Computed values

PET-OMAD-S (machine-learned potential) run on YGe2 (space group P6/mmm) finished: energy of formation = -0.59 eV per atom
PET-OMat-S (machine-learned potential) run on Sr6SeTeS4 (space group C2) finished: shear modulus (Hill average) = 28.32 GPa, Young's modulus (Hill average) = 69.79 GPa, highest zone-centre vibration of the computed cell = 228.7 cm⁻¹, Poisson's ratio (Hill average) = 0.232, longitudinal speed of sound in a polycrystal = 4.529 km/s, transverse speed of sound in a polycrystal = 2.675 km/s
LDA run on HgInGaS4 (space group P2), SL with (m, n) = (2, 2) (remark: doubtful: it includes the strain energy of another functional's geometry) finished: energy of formation = -0.60 eV per atom
SOGGA run on Ba2Ir3Pt (space group R-3m) finished: density of states within about 0.4 eV of the Fermi level = 0.831 states/eV per atom, highest zone-centre vibration of the computed cell = 178.6 cm⁻¹